r²SCAN gives a neutral vacant copper site (Vac_Cu) in 2H-CuGaO2 (space group #194) (periodic cell with 32 atoms) a net magnetic moment of the simulation cell (spin only) of 1 Bohr magnetons and a maximum local spin moment of 0.157 Bohr magnetons.
PBE gives a thin film exposing the (010) face of AlAs3GaIn (~10 Å slab cut parallel to {100} of the tetragonal parent structure, with Sb occupying the outermost As sites) an E_vac − E_CBM of 4.07 eV.
r²SCAN predicts that a neutral oxygen interstitial defect (O_i) in CuMnSb (space group #119) (periodic cell with 24 atoms) has a DOS near EF (about ±0.4 eV) of 0.294 states/eV per atom, a net magnetic moment of the simulation cell (spin only) of 0.062 Bohr magnetons and a maximum local spin moment of 4.031 Bohr magnetons.
LDA gives an ultrathin sheet of SSb2SeTe (space group #10) (2-layer) an E_vac − E_CBM of 4.84 eV.
PBEsol predicts that an ordered Sc0.25Al0.75N(11-20) slab (space group #156) (4.8 Å slab) has an E_vac − E_CBM of 2.89 eV.
PBEsol gives bismuth substituting for phosphorus (Bi_P) (next to 6 Mn and 3 Ni) in AsMn3Ni3P2 (space group #174) (16.7% Bi substitution) a DOS near EF (about ±0.4 eV) of 0.688 states/eV per atom, a DOS spin polarization near EF of -44.61 %, a net magnetic moment of the simulation cell (spin only) of 21.12 Bohr magnetons and a maximum local spin moment of 2.607 Bohr magnetons.
PBE gives a neutral Hf vacancy in HfZrC2 (space group R-3m) (32-atom cell, from the pure elements) (remark: doubtful: it includes the strain energy of another functional's geometry) an energy of formation of 9.45 eV.
PBEsol+D3 predicts that a neutral vacant silicon site (Vac_Si) in bridgmanite (magnesium metasilicate) (space group #62) (vs. pure elements, 40 atoms/cell) (remark: doubtful: it includes the strain energy of another functional's geometry) has an energy of formation of 14.31 eV.
HSE06@PBE gives nitrogen substituting for oxygen (N_O) (next to 1 Cd, 2 Mg and 1 Zn) in CdMgO4Zn2 (space group #6) (1 of 16 replaced) a calculated gap between the highest occupied and lowest unoccupied levels of 1.574 eV, a net magnetic moment of the simulation cell (spin only) of 1 Bohr magnetons and a maximum local spin moment of 0.208 Bohr magnetons.
PET-OMat-S (machine-learned potential) gives As4Fe (space group #15) a bulk modulus B of 95 GPa.
LDA gives a neutral vacant zirconium site (Vac_Zr) (site 3 of 3) in CN3Zr4 (space group #123) (biaxial ε∥ = +2.4% on (001), 32 atoms/cell) a DOS near EF (about ±0.4 eV) of 0.263 states/eV per atom.
PBE gives Mg3Tm (space group #221) a DOS near EF (about ±0.2 eV) of 3.592 states/eV per atom, a mean magnitude of the group velocity on the Fermi surface of 1.225 10⁵ m/s, a DOS spin polarization near EF of -79.13 % and a maximum local spin moment of 1.268 Bohr magnetons.